Calculated properties

[DFT (r2SCAN)] BaIr2Sn2 (I4/mmm): nearest-neighbour Ir–Sn distance = 2.62 Å, nearest-neighbour Ba–Sn distance = 3.56 Å
[r2SCAN+rVV10] Cs3La3HfS8 (R-3m): conduction-band effective mass parallel to the ab plane = 0.53 m0, electron effective mass me* along the c direction = 1.2 m0
[DFT (r2SCAN)] SrAgZn11 (C2/m): orbital-resolved DOS at EF for Sr 4d (eV⁻¹ per Sr atom) = 0.99, orbital-resolved DOS at EF for Ag 4d (eV⁻¹ per Ag atom) = 0.052, orbital-resolved DOS at EF for Zn 3d (eV⁻¹ per Zn atom) = 0.007
[DFT (r2SCAN)] barium gadolinium niobate double perovskite (I4/m): conduction-band effective mass parallel to the ab plane = 0.99 m0, electron effective mass me* along the c direction = 0.49 m0
[DFT (r2SCAN)] Zr2Al3 (P4/m): interband contribution to ε2 at 3 eV = 17, interband contribution to ε2 at 5 eV = 10
[r2SCAN+U] FeCrF6 (R-3): elastic stiffness constant C15 = -0.3 GPa
[DFT (r2SCAN)] ZrNi6Si4 (P-6m2): Vzz(Zr) = -5.55 ×10²¹ V/m², quadrupole asymmetry parameter for zirconium = 0.00, modulus of the zirconium nuclear quadrupole coupling e²Qq/h = 23.6 MHz, highest ν_NQR(Zr) = 7.09 MHz
[r2SCAN+rVV10 shifted to the HSE06 gap] C4H4N2OS (P2_1/c): zero-frequency electronic refractive index = 1.93, high-frequency relative permittivity = 3.74, refractive index at 589 nm = 2.04, birefringence Δn at long wavelengths = 0.628, birefringence (λ = 589 nm) = 0.768, Abbe value = 9.6
[r2SCAN+rVV10] Cs2LiAlSb2 (Ibam): ΔE_hull = 0.0 meV/atom, atomization energy per atom = 2.76 eV per atom, theoretical density = 4.41 g/cc, formation energy per atom including spin-orbit coupling = -0.672 eV per atom
[DFT (r2SCAN)] Y2Pd9Cu (P4/mmm): per-atom electron population of the occupied Y(4d) states = 2.0, occupied Y 4d band center relative to the Fermi level = -2.89 eV, per-atom electron population of the occupied Pd(4d) states = 9.3, occupied Pd 4d band center relative to the Fermi level = -2.59 eV, per-atom electron population of the occupied Cu(3d) states = 9.8, occupied Cu 3d band center relative to the Fermi level = -2.03 eV
[r2SCAN shifted to the HSE06 gap] NaLiSe (Pnma): refractive index n along [100] at λ = 589 nm = 2.17, index of refraction along b at a wavelength of 589 nm = 2.15, refractive index along the c axis at 589 nm = 2.17
[DFT (r2SCAN)] Zn2Pd3O8 (C2/m): incompressibility = 148 GPa